Computed values

Cl$_6$GeLi$_2$Pb (R3, rhombohedral), Ga$_\text{Ge}$, 1 of 4 replaced | LDA | calculated max. energy gap near E$_F$: 1.829 eV | calculated energy gap between occupied and unoccupied states: 0.305 eV
Al$_4$As$_5$In$_4$Sb$_3$ (Cm, monoclinic) | TASK | calculated max. energy gap near E$_F$: 0.994 eV | calculated energy gap between occupied and unoccupied states: 0.994 eV
AsPRu (P2/m, monoclinic), Sb$_\text{As}$, 1 of 8 replaced | B3LYP (remark: doubtful: the k-points may have missed a band edge, or a crossing of bands) | calculated max. energy gap near E$_F$: 1.073 eV | calculated energy gap between occupied and unoccupied states: 1.073 eV; vs experiment: undoped AsPRu (phase not stated): optical gap 0.8 eV (298 K, approximate, sintered powder, diffuse reflectance)
hexagonal delafossite CuO$_2$Sc, Mn$_\text{Cu}$, 1 of 8 replaced | GW (G0W0@r²SCAN) (remark: doubtful) | calculated max. energy gap near E$_F$: 0.948 eV; vs experiment: undoped CuO2Sc (phase not stated): optical gap 3.3 eV
SnI2O6F2, sheet | WC | calculated max. energy gap near E$_F$: 3.337 eV | calculated energy gap between occupied and unoccupied states: 3.337 eV
quartz-type GeO$_2$, Ni$_\text{Ge}$, 1 of 9 replaced | HSE06 (remark: doubtful) | calculated max. energy gap near E$_F$: 1.567 eV; vs experiment: undoped GeO2 (hexagonal, quartz type, P3121): band gap 6.6 eV
AgF$_6$KRu (P312, trigonal), F$_\text{i}^{×}$, supercell size: 27 atoms | LDA | calculated max. energy gap near E$_F$: 1.794 eV | calculated energy gap between occupied and unoccupied states: 0.000 eV
Ga4NP2As (P-4m2) | HSE06 | calculated max. energy gap near E$_F$: 1.026 eV | calculated energy gap between occupied and unoccupied states: 1.026 eV